Computed values

monoclinic HfO2 (P21/c), C on O's site next to Sc on Hf's site, charge +3, on the O site with 3 Hf at 2.04 to 2.14 Å | r2SCAN | q_Bader(O) for one atom 3.0 Å from the defect center (higher of 2 distinct values at this distance): -1.27 e | QTAIM charge of a single O atom 3.2 Å away from the defect centre: -1.30 e | QTAIM charge of a single Hf atom 3.3 Å away from the defect centre: 2.60 e | QTAIM charge of a single O atom 3.3 Å away from the defect centre: -1.33 e | QTAIM charge of a single O atom 3.4 Å away from the defect centre: -1.29 e | ⟨q_Bader⟩ over 2 O atoms at 3.5 Å from the defect centre: -1.33 e
bare ZrN(100) surface, ordered monolayer of the thiol C6H6S (R-SH → RS* + ½ H2, R = phenyl), packing density 4.77 molecules/nm², 2 per supercell | optB88-vdW on rev-vdW-DF2 geometries (remark: not checked against measurements) | reaction energy per molecule relative to the uncoated surface and gas-phase molecules (negative = favorable): -2.27 eV
gas-phase abstraction Mo(PhEt)2 + CH3 → Mo(cyclo[C(CH2CH2)CHCHCHCHCH])(PhEt) + CH4, PhEt: ethylbenzene | transition-state theory with Eckart tunneling on ωB97M-V//ωB97X-D3(BJ) (remark: not checked against measurements) | log₁₀ of the rate coefficient in cm³ molecule⁻¹ s⁻¹ at 100 °C in the high-pressure limit: -19.2 | log₁₀ of the rate coefficient in cm³ molecule⁻¹ s⁻¹ at 200 °C in the high-pressure limit: -18.0 | log₁₀ of the rate coefficient in cm³ molecule⁻¹ s⁻¹ at 300 °C in the high-pressure limit: -17.1 | log₁₀ of the rate coefficient in cm³ molecule⁻¹ s⁻¹ at 400 °C in the high-pressure limit: -16.4
Ir(111) surface with a 1/4 ML (2×2) oxygen overlayer in fcc hollow sites, surface Ir atom (bonded to O and 9 Ir, and to C of the adsorbate; 1.0 Å below the adsorbate-free surface's top heavy atom) beside the adsorbed product of the step Ru(EtCp)2 → Ru(EtCp)* + EtCp*, adsorption density 0.98 nm⁻² | RPBE ΔSCF on r²SCAN+rVV10 geometries (remark: its lab check passed, but had no case like this; the product may have lower forms) | BE(Ir 4f7/2) relative to the Fermi edge with single-line experimental calibration: 60.75 eV | iridium 4f7/2 core-electron binding energy shift (ΔCEBE) from the same level in the substrate: -0.06 eV
SiGe (F-43m) at a substitutional V doping level of 3.7×10²⁰ cm⁻³ (Ge-site dopant fraction x = 1.56%), chemically ordered alloy, periodic neutral impurities, r2SCAN lattice of the undoped host, spin-orbit coupling neglected | r2SCAN (remark: not checked against measurements) | penetration of the Fermi level into the valence band of the impurity-free host with as many holes in a uniform negative background: 0.190 eV
amorphous multicomponent oxide with In, Ga and Zn cations in a mole ratio of 5:1:6, In atom (neighbours O at 2.05, 2.05 and 2.14 Å; nearest metal Zn at 3.34 Å; 1.96 Å from the defect) with the most spin in its sphere at an O vacancy with one H 2.7 Å away (charge 0; as H on metal; the missing O was bonded to 2 In and 2 Zn; the metals nearest to the vacant site are In at 2.0 Å, Zn at 2.0 Å, In at 2.2 Å, Zn at 2.7 Å and Ga at 3.6 Å) | LAK on r²SCAN geometries (remark: a learned potential made the glass; this form is never the stable one in HSE06) | s-channel spin population in the atom's projector augmented-wave sphere: 0.159 electrons | p spin population ρ_p inside the atom's PAW sphere: 0.122 electrons | spin-up minus spin-down d occupation in the atom's PAW sphere: -0.009 electrons
amorphous indium-gallium oxide (2:1 In:Ga), O atom (bonded to 3 In and 1 Ga; 2.97 Å from the defect) at interstitial H (charge +1; as a hydroxyl; nearest metals In at 2.5 Å, In at 2.7 Å, Ga at 2.7 Å, In at 2.7 Å and In at 2.9 Å) | r2SCAN (remark: not checked against measurements; a learned potential made the glass; without the cell's charged background, about 0.2 eV higher per unit of positive charge; with the core hole its sign may differ) | O 1s binding energy shift in the initial-state approximation, relative to the O mean in the pristine film: 0.34 eV | initial-state ΔBE(O 1s) vs. the same atom without the defect: 0.27 eV
amorphous multicomponent oxide with In, Ga and Zn cations in a mole ratio of 1:4:1, O atom (of a hydroxyl; neighbours Ga at 1.83 Å (which has 4 O), Zn at 2.01 Å (5 O); H at 1.008 Å; 1.01 Å from the defect) at interstitial H (charge +1; as a hydroxyl; nearest metals Ga at 2.3 Å, Ga at 2.4 Å, Zn at 2.5 Å, Zn at 2.6 Å and Ga at 3.1 Å) | r²SCAN ΔSCF (remark: a learned potential made the glass; without the cell's charged background, about 0.2 eV higher per unit of positive charge) | ΔE_B(O 1s) with respect to the pristine-film O average: 1.48 eV
reaction of adsorbed MoOCl3 with adsorbed B to give adsorbed MoOCl2 and adsorbed BCl on Mo(110) pre-covered with 23.2 B atoms per nm², 1.12 nm² surface supercell | RPBE//rev-vdW-DF2 (remark: the clean surface's value is doubtful) | coverage-induced shift of the transition-state energy from its clean-surface value, both relative to the gas phase: 0.41 eV
BN (F-43m), C on N's site next to a vacancy of B, charge 0, spin 1, about C3v symmetry, nucleus: B with 4 N at 1.53 to 1.58 Å, 1.53 Å from the atom with the most spin, mean of 3 alike | r²SCAN on HSE06 geometries (remark: the sign means little, as η is near 1) | boron-11 quadrupole coupling constant (QCC): 0.33 MHz
Si(100)-(2×1), with one F on each dimer atom, surface F atom (bonded to Si, and to Zr of the adsorbate; level with the adsorbate-free surface's top heavy atom) beside reacted ZrCp(NMe2)3 (split into C9H17FN2Zr (with F from the slab, on F) and C2H6N (on Si)), coverage 0.85 per nm² | r²SCAN ΔSCF on r²SCAN+rVV10 geometries (remark: its lab check passed, but had no case like this; other products may be lower) | E_B(F 1s) (adsorbate-free surface E_vac = 0, calibrated to one experimental line): 691.99 eV
amorphous indium-gallium oxide (1:5 In:Ga), O atom (of a hydroxyl; neighbours Ga at 1.84 Å (which has 4 O), In at 2.10 Å (6 O); H at 0.987 Å; 0.99 Å from the defect) at interstitial H (charge -1; as a hydroxyl; nearest metals Ga at 2.2 Å, In at 2.6 Å, Ga at 2.8 Å, Ga at 2.8 Å and Ga at 3.1 Å) | LAK on r²SCAN geometries (remark: such values missed their lab check; a learned potential made the glass; metals trap two of the electrons, and in HSE06 such forms are almost never as stable as charge +1; includes a lasting rearrangement of the glass) | ¹⁷O C_Q: 5.54 MHz | asymmetry η_Q of the quadrupole coupling tensor: 0.85
4H-SiC, Cl atom occupying a C lattice site adjacent to a vanadium atom occupying a Si lattice site, on the quasi-cubic site of C and the quasi-cubic site of Si, net spin 1 μB at charge +3 and 2 μB at charge +2 | DD-r²SCAN (remark: such values missed their lab check) | vertical emission energy for recombination of a conduction band electron with the defect in charge state +3: 2.31 eV | E_abs for electron photoemission to the conduction band from q = +2 (vertical): 3.29 eV | vertical emission energy for radiative capture of a hole by the defect in charge state +2: 0.21 eV | vertical optical transition energy for hole ionization at q = +3: 1.20 eV
bare AlN(10-10) surface, C atom (bonded to O and W; C-O 1.14 Å, C-W 2.05 Å; one of 2 alike) of intact adsorbed W(CO)6, adsorption density 1.08 nm⁻² | r²SCAN on r²SCAN+rVV10 geometries (remark: at best metastable, as a reacted form is lower; a bond of the surface opens) | Bader atomic charge q(C) in the electronic ground state: 0.84 e | C Bader charge (core-hole state, incl. hole charge): 0.29 e | extra electrons in the adsorbate's Bader volumes with the core hole relative to the ground state (overestimate of charge transfer): 0.28 | initial-state C 1s CLS range over like atoms (max − min): 0.08 eV
amorphous SiO2 structure of typical density obtained via bond-switching moves, reaction Si-O + HBr → Si-Br + H-O of one molecule with one Si-O bond, for one representative 1.6 Å Si–O bond, attacked Si coordinated by 4 O, leaving O by 2 Si, Si–O–Si angle 155° | r²SCAN+rVV10 (remark: this method missed its lab check on reaction energies; the glass is a bond-switching model; the attacked bond doesn't fully break) | Gibbs energy of reaction Δ_rG (25 °C, all partial pressures 1 bar): 2.01 eV | Gibbs energy of reaction Δ_rG (400 °C, all partial pressures 1 bar): 2.61 eV | Gibbs energy of reaction Δ_rG (900 °C, all partial pressures 1 bar): 3.37 eV
unsupported 5-cation-layer (111) slab cleaved from ferroelectric o-Hf0.5Zr0.5O2 (Pca21), polar c axis, alternating Hf/Zr planes, 2 × (F⁻ added to the positive face, O → F on the negative face) per 45 Å² surface cell | r²SCAN+rVV10 (remark: not checked against measurements) | in-plane polar displacement of cations relative to anions at the film centre (magnitude): 0.470 Å
amorphous InGaZnO4 cooled from the melt at 3 K/ps, Ga atom (bonded to 4 O; 3.38 Å from the defect) at an O vacancy holding one H (charge +1; as H on metal; the missing O was bonded to 1 In, 1 Ga and 1 Zn; nearest metals Ga at 1.9 Å, Zn at 1.9 Å, In at 2.2 Å, Ga at 3.5 Å and Ga at 3.5 Å) | r2SCAN (remark: not checked against measurements; a learned potential made the glass; without the cell's charged background, about 0.2 eV higher per unit of positive charge; with the core hole its sign may differ) | Ga 1s binding energy shift in the initial-state approximation, relative to the Ga mean in the pristine film: 0.03 eV | initial-state ΔBE(Ga 1s) vs. the same atom without the defect: 0.07 eV
the reaction SiHCl3* → SiCl3* + H* on Si-terminated PtSi(011) (axes b < a < c) precovered with 17.7 Pt per nm², 1.58 nm² cell | r²SCAN+rVV10//rev-vdW-DF2 (remark: the same calculation in rev-vdW-DF2 missed its lab check on clean surfaces' barriers; an adsorbed state may be short-lived; it may split as it lands; the saddle is mainly another motion than the bond's breaking) | forward barrier E_a,fwd, referenced to the adsorbed reactant: 0.02 eV
amorphous gallium-zinc oxide (1:1 Ga:Zn), Zn atom (bonded to 4 O at 1.91 to 2.09 Å), defect-free, melt-quenched sample 3 | LAK on r²SCAN geometries (remark: such values missed their lab check; a learned potential made the glass; the sign means little, as η is near 1) | nuclear quadrupole coupling constant C_Q of ⁶⁷Zn: 23.4 MHz
rutile TiO2 (P42/mnm), Mo_Ti, M_tot = 2 μ_B at q = 0, M_tot = 3 μ_B at q = -1, metastable state at q = 0 | r2SCAN (remark: depends on the cell's size) | mass-weighted structural difference ΔQ = (Σ m_i ΔR_i²)^½ between charge states 0 and -1: 1.44 amu^½ Å | largest single-atom relaxation between charge states 0 and -1: 0.06 Å
bare GaN(10-10) surface, I atom (bonded to Ga of the surface) of reacted SiH2I2 (split into H2ISi (on Ga and N) and I (on Ga)), adsorption density 1.01 nm⁻² | HSE06 ΔSCF on r²SCAN+rVV10 geometries (remark: not checked against measurements; other products may be lower) | I 3d5/2 binding energy shift relative to I bonded to Si in gas-phase SiH2I2: -2.20 eV
I-covered Al(100) at a coverage of 12.6 I atoms/nm², starting from the clean surface, surface unit cell of 1.27 nm² | rev-vdW-DF2//r²SCAN+rVV10 (remark: a lower structure may exist; a rebuilt layer, which a real surface needn't reach; r2SCAN+rVV10 missed its lab check on level shifts) | work function Φ: 5.38 eV | ΔWF vs. unmodified surface: 0.94 eV
amorphous gallium-zinc oxide (1:2 Ga:Zn), O vacancy holding one H (charge 0; as H on metal; the missing O was bonded to 2 Ga and 1 Zn; nearest metals Zn at 1.6 Å, Ga at 2.0 Å, Ga at 2.6 Å, Ga at 3.2 Å and Zn at 3.2 Å) | LAK on r²SCAN geometries (remark: not checked against measurements; a learned potential made the glass; it may ionize in a larger cell; this form is never the stable one in HSE06) | rms width of the whole ESR spectrum from In, Ga and H hyperfine coupling: 72.4 mT | square root of the second central moment of the full EPR spectrum due to In, Ga and H hyperfine interactions without the nucleus contributing most: 4.8 mT | spin PR (fraction of the ~160-atom supercell): 0.050
antiparallel heterobilayer of MgBr2 (top) and GaSe (bottom) under the AbbA BaC → AbbA CbA sliding transition, stacking listed bottom to top, anions in uppercase, layers strained to a common in-plane lattice constant | r²SCAN+rVV10 (remark: not checked against measurements) | barrier to interlayer sliding from the AbbA BaC stacking order: 11.57 meV per unit cell | sliding barrier per area (out of AbbA BaC stacking): 0.938 meV/Å² | barrier to slide out of AbbA CbA stacking: 11.14 meV per unit cell
Si3N4/Al0.25Ga0.75N system (polar Al0.25Ga0.75N orientations), N atom (bonded to 2 Al at 1.83 to 1.99 Å and 2 Ga at 1.90 to 1.91 Å; 4.6 Å from the defect's centre; 1.3 Å into the Al0.25Ga0.75N from the interface at the N face (000-1) of Al0.25Ga0.75N) at an N vacancy (charge +1; 5.8 Å into the Al0.25Ga0.75N from the interface at the N face (000-1) of Al0.25Ga0.75N) in a stack | r²SCAN ΔSCF on HSE06 geometries (remark: atoms' shifts narrowly missed their lab check; one small model of the interface) | N 1s CLS vs. the mean BE in the defect-free Al0.25Ga0.75N interior: 0.06 eV
gaseous SeHI, name: hydridoiodoselenium | G0W0@ωB97X-D3(BJ)//ωB97X-D3(BJ) | binding energy of occupied level 1 counted down from the HOMO, degenerate levels counted once: 8.9 eV | binding energy of occupied level 2 counted down from the HOMO, degenerate levels counted once: 10.1 eV | binding energy of occupied level 3 counted down from the HOMO, degenerate levels counted once: 11.2 eV | binding energy of occupied level 4 counted down from the HOMO, degenerate levels counted once: 12.2 eV | binding energy of occupied level 5 counted down from the HOMO, degenerate levels counted once: 14.2 eV
c-In2O3, As_O, M_tot = 0 μ_B at q = +3, M_tot = 1 μ_B at q = +2, metastable state at q = +3 | r2SCAN (remark: it has rearranged away from the named sites; a lower electronic state was found; one charge is never the lowest (negative U); from an extrapolated curve; such values missed their lab check) | structural relaxation energy of the q = +2 state from the atomic positions of the q = +3 state: 1.50 eV
a Si vacancy near the interface of SiO2 on 4H-SiC(11-20), 3.8 Å into the 4H-SiC from interface 1, at a site bonded to 4 C | TASK (remark: one site in one model; a metastable level in HSE06; the defect moves or rebonds away from this site; the same calculation in HSE06 missed its lab check) | thermodynamic charge-state transition energy (+1/-1) measured from the valence band top of 4H-SiC: 1.38 eV
NiSi (Pnma), vacancy-mediated Pt diffusion, initial Pt substitution on the Si sublattice with an Si vacancy, most stable pair places Pt on a Ni site, setting b < a < c | PBEsol on r²SCAN geometries (remark: not checked against measurements; activation energies built on it missed their lab check) | E_m along [010]: 1.62 eV | E_m (3D), upper bound: 2.05 eV | peak energy of the highest impurity–vacancy exchange step, measured from the most strongly bound impurity–vacancy pair: 1.62 eV
hydroxylated α-Al2O3(1-102) slab bearing 4.1 terminal and 4.1 bridged OH per square nanometer of surface, band of the O-H stretch of weakly hydrogen-bonded OH bonded to Al (one mode per cell) at the reacting site after the step O-H* + HfCl4 → O-HfCl3* + HCl, 1.2 nm² supercell | r²SCAN+rVV10 (remark: not checked against measurements; the product may have lower forms) | IR band intensity per simulation cell (electric field along the surface normal): 12 km/mol
protonolysis reaction SiBr4(g) + CH3CH2OH(g) → SiBr3OCH2CH3(g) + HBr(g) | PW6B95-D3(BJ)//ωB97X-D3(BJ) | ΔH of reaction at 298 K: -33.9 kJ mol⁻¹
Ru(CH3)F4/RuAl(110) with mixed Al/Ru termination | RPBE//rev-vdW-DF2 (remark: the same calculation in rev-vdW-DF2 missed its lab check; some starts fell apart, so it may be short-lived) | formation energy taking Ru(s), CH4(g), HF(g) and H2(g) as the reference states: 1.04 eV